DFT results

Compound; Space group; experiment; Method; Result
LaMnAlO₄; #14; -; r2SCAN+U; "mass per unit volume 4.74 g cm⁻³; energy relative to competing phases 75 meV per atom"
Sc₂GaTiO₆; #146; -; r2SCAN+U; "mass per unit volume 4.61 g cm⁻³; energy relative to competing phases 86 meV per atom"
RbNbO3; Cc; -; r2SCAN; "mass per unit volume 4.85 g cm⁻³; energy relative to competing phases 39 meV per atom; cohesive energy E_c 5.83 eV atom⁻¹"
ScVO4; P21/c; ScVO4 (I41/amd): density = 3600 kg/m³; r2SCAN; "mass per unit volume 3.44 g cm⁻³; energy relative to competing phases 27 meV per atom; cohesive energy E_c 6.45 eV atom⁻¹"
FePd3Si2; P21/m; -; PBEsol; "mass per unit volume 9.00 g cm⁻³; energy relative to competing phases 80 meV per atom; density of states at the Fermi level 0.35 per eV per atom"
VO₂ (vanadium(IV) oxide); #61; VO2 (P21/c): density = 4.65 g/cm³ (specific gravity); r2SCAN+U; mass per unit volume 4.47 g cm⁻³
Sb₂SiS₆; #15; -; r2SCAN+rVV10; "mass per unit volume 3.40 g cm⁻³; energy relative to competing phases 1 meV per atom; cohesive energy E_c 3.63 eV atom⁻¹"
AgNbSiS₄; #6; -; r2SCAN+rVV10; "mass per unit volume 4.19 g cm⁻³; energy relative to competing phases 35 meV per atom; cohesive energy E_c 4.70 eV atom⁻¹; density of states at the Fermi level 0.16 per eV per atom"